First-principles data

Crystal  Space group  System  Functional  Remark  Mean electron mass [electron masses]
rhombohedral germanium carbide  R3m, #160  -  r2SCAN  -  0.37
monoclinic Ga3In3AsN5  Pm, #6  -  PBEsol  doubtful: the gap is so narrow that the bands may be inverted  0.05
C7H7BrO4  P-1  -  r²SCAN+D4  doubtful  7.71
monoclinic SbGaS2Se  Cm, #8  -  r2SCAN  -  1.04
rhombohedral Al5In2As4P3  R3m, #160  -  N12  -  0.37
monoclinic lithium zinc orthosilicate  C2/m, #12  -  GAM  -  0.44
monoclinic C2H12Ga2N2  P21/c, #14  strained +0.75% in shear between [001] and [010]  rVV10  -  1.00
rhombohedral BiSbSeTe2  R3m, #160  -  vdW-DF-cx  doubtful: the gap is so narrow that the bands may be inverted  0.18
rhombohedral Ga2MgGeO6  R3, #146  -  rSCAN  -  0.29
rhombohedral barium lanthanum tantalum oxide (Ba2LaTaO6)  R-3, #148  uniaxial strain ε = +0.75% along [1-100]  rSCAN  doubtful  0.76
tetragonal ordered GaP0.875Sb0.125  I-42m, #121  -1.6% (001) biaxial strain  r2SCAN  -  0.36
tetragonal C3A  I4/mmm, #139  -  mBEEF  -  0.65
In2Ga2As3Sb  Fmm2  -  HSE03  doubtful: the gap is so narrow that the bands may be inverted  0.02
monoclinic Al2InBN4  Cm, #8  -  r2SCAN  -  0.29
Pb2AgCuS2F2  P-4m2  -  HSE06  -  0.78
trigonal ordered Mg0.5Cd0.25Zn0.25O  P3m1, #156  under biaxial strain of +2.4% in the (0001) plane, other dimensions fixed  HISS  -  0.39